First-principles data

Calculations on BiSc2NbO8 in #65 with r2SCAN yield an electric field gradient Vzz at Bi of -33.9 ×10²¹ V/m², a bismuth electric field gradient (EFG) asymmetry parameter of 0.59, an absolute value of eQV_zz/h at the bismuth nucleus of 346 MHz, a highest-frequency Bi NQR line of 56.0 MHz, an electric field gradient Vzz at Sc of -2.35 ×10²¹ V/m² and a scandium electric field gradient (EFG) asymmetry parameter of 0.14.

Calculations on BaVO2(PO4) in #14 with r2SCAN yield a bulk modulus B0 of 73 GPa.

Calculations on CsReCl4 in #40 with r2SCAN+rVV10 shifted to the HSE06 gap yield a refractive index na at 589 nm of 1.63, a refractive index along the b axis at 589 nm of 1.67 and a RI at 589 nm (along c) of 2.15.

With r2SCAN, we obtain for Rh6CuIn5 in Cmmm a C44 of 94.1 GPa, a C55 of 94.9 GPa and a C66 of 50.9 GPa.